[LDA] Pt4Rh3Cr2(001) slab (space group C2/m, no. 12), t_film = 22.9 Å (remark: not the ground state): work function = 4.80 eV